Simulation summary

Sn on Hf's site in monoclinic HfO2 in P21/c (net spin 1 μB at charge +1 and 0 μB at charge 0) was studied in DD-r2SCAN + one-dimensional multiphonon theory with HSE06 coupling (remark: the host also self-traps holes; from an extrapolated curve; near or past the s-wave limit, so it only shows fast capture; such values missed their lab check badly, and real capture can be far faster), where its direct MPE hole capture cross section at 300 K (initial charge 0) equals 1.9e-14 cm².